{"compound": "an O vacancy near the interface of SiO2 on relaxed Si0.25Ge0.75(001)", "system": "0.1 Å into the Si0.25Ge0.75 from interface 1, total charge 0, reaction: Si-Si + H2 → Si-H + H-Si", "method": "r²SCAN", "remark": "one path at one site in one model; may include a change elsewhere in the stack; the reactants have a lower arrangement; not checked against measurements", "energy change from the isolated neutral site and gaseous H2 to the initial state [eV]": 0.14}
{"compound": "InSb (space group F-43m) doped with 2.3×10²⁰ cm⁻³ Se occupying 1.56% of the Sb sublattice", "system": "ordered doping with neutral centers, lattice parameters constrained to undoped r2SCAN+rVV10 values, excluding spin-orbit coupling", "method": "LAK on r2SCAN geometries", "remark": "the same calculation in HSE06 missed its lab check", "computed carrier-induced bandgap shift at matched electron density (undoped host, uniform neutralising background) [eV]": -0.003}
{"compound": "TiN", "space_group": "Fm-3m", "system": "ordered alloy with Fe on 1 of 8 Ti sites, neutral Ti7FeN8 cell of symmetry Fm-3m", "method": "GGA-PBEsol", "average lattice parameter a referred to the host unit cell [Å]": 4.201}
{"compound": "Mg:HfO2 in the antipolar Pbca phase, 3.12 cation% Mg, with compensating V_O on 1.56% of O sites", "system": "polar-phase (001) in-plane lattice, ε∥ = +2%, this phase in its lowest-energy epitaxial orientation, single quasirandom Hf31MgO63 supercell", "method": "GGA-PBEsol", "remark": "not checked against measurements", "shortest pseudocubic lattice parameter [Å]": 4.919, "intermediate edge length of the pseudocubic cell [Å]": 5.116, "longest pseudocubic lattice parameter [Å]": 5.325}
{"compound": "α-aluminium oxide", "system": "C–Zn complex (C_Al–Zn_Al), charge +1, spin 1/2, about C1 symmetry, nucleus: O with 2 Al at 1.83 to 1.91 Å and 1 Zn at 1.94 Å, with the most spin", "method": "DD-PBE0 on HSE06 geometries", "¹⁷O A_iso [MHz]": -58.1, "uniaxial hyperfine constant b of the oxygen-17 nucleus (A∥ = a + 2b) [MHz]": -128, "¹⁷O NQCC [MHz]": -14.2, "N↑ − N↓ in the atom's Voronoi cell [electrons]": 0.836}
{"compound": "hydroxylated α-cristobalite SiO2(101) (single silanols, 4.9 OH/nm²)", "system": "band of the bend of OH bonded to Ru and Si (one mode per cell) at the reacting site after the step O-Ru(C5H5)(CO)2* + H2O → O-Ru(OH)(CO)2* + CpH (earlier: RuCpEt(CO)2 binds at O-H and loses Et as C2H6), cell area 1.6 nm²", "method": "r2SCAN+rVV10", "remark": "such values missed their lab check in r2SCAN+rVV10; the product may have lower forms", "harmonic frequency [cm-1]": 1076}
{"compound": "the gas-phase reaction TiCl4 + Si(CH3)(OSiH3)3 → Ti(CH3)Cl3 + SiCl(OSiH3)3", "system": "second reactant: a molecular model of a methyl; surface modeled: a low-k organosilicate", "method": "ωB97X-D3(BJ)", "reaction entropy change ΔS at 298 K and a pressure of 1 bar [J/(mol K)]": 31.6}
{"compound": "Si vacancy with added H near the interface of SiO2 on Si0.75Ge0.25(001) strained to Si", "system": "distance from interface 1 into the Si0.75Ge0.25: 0.9 Å", "method": "r²SCAN", "remark": "one site in one model; the defect moves or rebonds away from this site; includes a wider rearrangement of the stack; the passivant doesn't stay bonded at the defect; not checked against measurements", "H binding energy at fixed charge state q = 0 (free-atom reference, positive = bound) [eV]": 2.99, "H binding energy at fixed charge state q = -1 (free-atom reference, positive = bound) [eV]": 2.98, "energy gain upon attaching an isolated hydrogen atom with the electron chemical potential at the VBM of Si0.75Ge0.25 [eV]": 2.99, "BE w.r.t. free H atom (positive = bound, midgap EF in Si0.75Ge0.25) [eV]": 2.99, "Eb vs. free H atom (EF = Ec of Si0.75Ge0.25, > 0 if bound) [eV]": 2.98}